crystal, space group, case, functional, remark, result
HoGa, Cmcm, -, r2SCAN meta-GGA, 4f moments left out, net magnetization 0.12 μ_B/atom
Pr2LuBi3, P-3m1, -, r2SCAN+rVV10, 4f moments left out, net magnetization 0.00 μ_B/atom
Ga₂₄In₇N₃₂Si, "P-43m, No. 215", -, r2SCANh, -, net magnetization 0.00 μ_B/atom
In₉Ni₄Y₁₁, "Cmmm, No. 65", (010) face, r2SCAN meta-GGA, -, E_surf 1.23 J m-2
Ag₈AuB₇C₃₂N₃₂, "Cm, No. 8", -, r2SCAN meta-GGA, -, calculated VBM–CBM gap 2.84 eV
Bi₆O₁₂Sb, "R-3, No. 148", -, GGA-PBEsol, -, E_form -1.26 eV/atom
Cu₂HgS₂SnTe₂, "Fmm2, No. 42", -, r2SCAN+rVV10, -, crystallographic density Dx 6.31 g/cm^3; energy relative to the most stable decomposition products 78 meV atom⁻¹; cohesive energy (E_coh) 3.18 eV/atom
CoP₃Si₃, "P2₁, No. 4", "(001) face, spin polarization neglected", r2SCAN meta-GGA, -, E_surf 1.44 J m-2
AsCuSe, "Pnma, No. 62", -, r2SCAN+rVV10, -, shear modulus 27 GPa; Young's modulus of elasticity 71 GPa
Ga₂Nb₃, "P4/mbm, No. 127", (211) face, r2SCAN meta-GGA, -, electron work function 4.35 eV
Hg₂MgSe₄Zn, "I-4, No. 82", -, r2SCAN+rVV10, -, crystallographic density Dx 6.34 g/cm^3; energy relative to the most stable decomposition products 30 meV atom⁻¹; cohesive energy (E_coh) 2.65 eV/atom
CuO₄Ru, "Pnc2, No. 30", -, r2SCAN meta-GGA, -, shear modulus 83 GPa; Young's modulus of elasticity 216 GPa
Cr₇Nd₈O₂₄Rh, "P-1, No. 2", (021) face, r2SCAN+U, -, E_surf 1.61 J m-2
BiPt₂Sc₅, "I4/mcm, No. 140", -, r2SCAN meta-GGA, -, net magnetization 0.00 μ_B/atom
Pt₃Ru, "P4/mmm, No. 123", -, r2SCAN meta-GGA, -, net magnetization 0.00 μ_B/atom
AcGe₂, "I4₁/amd, No. 141", (105) face, the study of adsorption in HSE06 (starting from r2SCAN's structures), -, hydrogen adsorption energy calculated with the HSE06 hybrid functional -0.03 eV; sulfur adsorption energy calculated with the HSE06 hybrid functional -1.49 eV; HSE06 adsorption energy of H relative to that of S 1.46 eV